formula  symmetry  case  method  remark  formation energy [eV]
SrCo2Ga5  Immm, No. 71  Co_Ga^{×} (8-fold site), 32-atom cell, from the pure elements  DFT-PBEsol  -  1.4
TiPd14Sn  P4/mmm  neutral Pd vacancy (site 5 of 5), 32-atom cell, from the pure elements  optPBE-vdW  doubtful: it includes the strain energy of another functional's geometry  1.1
GaB4P4Sb  I-4, No. 82  V_P^{×}, 30-atom cell, from the pure elements  hybrid DFT (HSE06)  doubtful: it includes the strain energy of another functional's geometry  4.9
Zr2MoSi2  P4/mbm, No. 127  V_Mo^{×}, 30-atom cell, from the pure elements  DFT-PBEsol  -  2.5
Rb2MoBr5I  I4mm  neutral Mo vacancy, 36-atom cell, from the pure elements  DFT-PBEsol  -  2.6
B6P2AsSb3  P3m1, No. 156  V_Sb^{×} (site 2 of 3), 48-atom cell, from the pure elements  hybrid DFT (HSE06)  doubtful: it includes the strain energy of another functional's geometry  4.8
TaCu3Zn2  P4/mmm  neutral Cu-on-Ta antisite, 24-atom cell, from the pure elements  MACE-MPA-0 (machine-learned potential)  -  0.6
WMoGe4  Cmmm  neutral W vacancy, 36-atom cell, from the pure elements  r2SCAN+SOC  -  1.6
CaLa2In9  P4/mmm  neutral In vacancy (site 1 of 4), 24-atom cell, from the pure elements  DFT-PBEsol  -  1.0
In3Al4P4Sb3  R3m, No. 160  Al_i^{×}, 42-atom cell, from the pure elements  PET-OMat-S (machine-learned potential)  -  0.5
Nb4InSiC2  P-6m2  neutral Nb vacancy (site 2 of 2), 32-atom cell, from the pure elements  DFT-PBEsol  -  3.6
Hf3ZrTi2N6  P4/mmm, No. 123  V_N^{×} (next to 2 Hf and 4 Ti), 48-atom cell, from the pure elements  r2SCAN+SOC  doubtful: it includes the strain energy of another functional's geometry  3.1
WRu3Si2  P4/mmm  neutral W vacancy, 24-atom cell, from the pure elements  hybrid DFT (HSE06)  doubtful: it includes the strain energy of another functional's geometry  3.2
Y2Sc4Ge3O2  I4/mmm, No. 139  V_Ge^{×} (8-fold site), 33-atom cell, from the pure elements  hybrid DFT (HSE06)  doubtful: it includes the strain energy of another functional's geometry  4.1
V6IrAl  Pm-3, No. 200  Vac_Ir^{×}, 32-atom cell, from the pure elements  rSCAN  doubtful: it includes the strain energy of another functional's geometry  5.6
Ca3Pd2  R-3, No. 148  Pd_Ca^{×} (10-fold site), 30-atom cell, Ca-rich  BEEF-vdW  doubtful: it includes the strain energy of another functional's geometry  2.2
ordered Sc0.5Al0.5N  P2/m, No. 10  V_Al^{×} (site 1 of 2), 48-atom cell, from the pure elements  DFT-PBEsol  -  7.4
La8Ge3Se5  R-3m, No. 166  V_Se^{×} (site 3 of 3), 32-atom cell, from the pure elements  MS1  doubtful: it includes the strain energy of another functional's geometry  4.7
KNaZn3O4  Cm, No. 8  Na_Zn^{×} (site 2 of 3), 27-atom cell, from the pure elements  DFT (LDA)  doubtful: it includes the strain energy of another functional's geometry  1.1
Mn3Ga4  R-3m, No. 166  Ga_Mn^{×} (11-fold site), 28-atom cell, Ga-rich  DFT-PBEsol  -  0.2
Sr2Au4ZnGe3  P-4m2, No. 115  V_Au^{×} (site 3 of 3), 30-atom cell, from the pure elements  r2SCAN+SOC  doubtful: it includes the strain energy of another functional's geometry  1.5
Fe13Co3  P4/mmm, No. 123  V_Co^{×} (site 1 of 3), 32-atom cell, Co-rich  r2SCAN+rVV10  doubtful: it includes the strain energy of another functional's geometry  3.1
V2W  Fd-3m, No. 227  neutral vanadium on the W site, 24-atom cell, W-rich  hybrid DFT (HSE06)  doubtful: it includes the strain energy of another functional's geometry  0.3
HfZr6In  P-6m2, No. 187  Ne_i^{×}, 24-atom cell, from the pure elements  SOGGA  doubtful: it includes the strain energy of another functional's geometry  4.0